[MACE-MPA-0 (machine-learned potential)] ordered Hf0.25Ti1.75N(010) (Imm2), 6.9-Å-thick slab: specific surface energy = 2.21 J m-2